DFT results

| compound | space group | system | theory | remark | result |
|---|---|---|---|---|---|
| ScRuGa | P-62m | neutral Ru-on-Ga antisite (next to 3 Ru and 6 Sc), 27-atom cell | rMS-RPBEl | - | electronic DOS in a window of about ±0.4 eV centered on the Fermi energy 0.566 states/eV per atom |
| ordered GaP0.5As0.5(0001) | R-3m, no. 166 | 13.0 Å thick layer | DFT (PBEsol) | - | surface formation energy 1.4 J/m^2 |
| Ba2AuZn3 | Fmmm | neutral Ba vacancy (next to 4 Au and 8 Zn), 36-atom cell, from the pure elements | r2SCAN meta-GGA | - | E_form 2.8 eV |
| RaPtBr2Cl4 | C2, no. 5 | - | mBEEF | doubtful | electron band mass 0.62 m₀ |
| TiMo3STe7 | Pm, no. 6 | Br atom occupying a Te lattice site (site 1 of 7), on 1 of 14 sublattice sites | rVV10 | - | a-axis lattice constant 6.223 angstrom; unit-cell edge length b 3.571 angstrom; cell parameter along the c axis 13.80 angstrom; avg. dopant–NN distance (3 neighbors) 2.652 angstrom; ΔV/V (per-atom volumes) -1.812 % |
| Ca4Sb2S | I-42d, no. 122 | neutral missing Sb atom, 28-atom cell, chemical potentials of the pure elements | r2SCAN meta-GGA | - | E_form 4.1 eV |
| Ga2Al2P3Sb | C2 | neutral P-on-Al antisite, 32-atom cell | sX-LDA | - | computed largest spacing between adjacent energy levels near the Fermi level 0.321 eV; computed HOMO-LUMO gap 0.137 eV; M_tot per cell 0.000 μ_B; largest atomic spin magnetic moment 0.000 μ_B |
| LaIrRhSnP | P4/nmm | (100) surface, 6.2 Å film | DFT-LDA | - | electronic DOS in a window of about ±0.2 eV centered on the Fermi energy 0.620 states/eV per atom |